Calculated properties

compound, theory, remark, result
"cubic Pt (100) grown on hexagonal Si3N4 (10-10), lattice match 3", r²SCAN+rVV10, this method failed a lab check: work of separation, separation work 2.96 J m-2
Fm-3m Co2MnSi(110) on P4/mmm PdHg(110), r²SCAN+rVV10, -, separation work 2.71 J m-2; shortest interatomic distance across the interface 2.32 Å; contact potential Vc 0.237 eV